Ba3Y2O5Cl2 (space group I4/mmm) by r²SCAN → r2SCAN gap without the coupling 4.20 eV
SrPbU2O8 (space group R-3m) by r²SCAN → r2SCAN gap without the coupling 1.98 eV
CaKI2Br (space group P21/m, no. 11) by r²SCAN → r2SCAN gap without the coupling 4.14 eV
LiBiAs2O7 (space group C2) by r²SCAN → r2SCAN gap without the coupling 3.58 eV